Calculated properties

We ran PBEsol on HSE06 geometries on the Ti_Si–Cl_C pair in 4H-SiC (4H polytype, charge +2, spin 1/2, on the quasi-cubic site of C and the quasi-cubic site of Si, about Cs symmetry, nucleus: C with 3 Si at 1.82 to 1.85 Å and 1 Ti at 2.03 Å, 2.03 Å from the atom with the most spin, mean of 2 alike) and found that its ¹³C Fermi contact term a is -6.11 MHz, its dipolar ¹³C hyperfine coupling constant T (A∥ = a_iso + 2T) is 2.60 MHz and its net spin within the atom's Voronoi cell is 0.030 electrons.